Computed values

1. calcium nickel iron oxide (Ca$_2$NiFeO$_6$) (P2$_1$/c, no. 14): r2SCAN meta-GGA E$_{form}$ -2.07 eV per atom
2. barium titanium fluoride (Ba$_3$Ti$_4$F$_{18}$) (P-1, no. 2): r2SCAN meta-GGA E$_{form}$ -3.84 eV per atom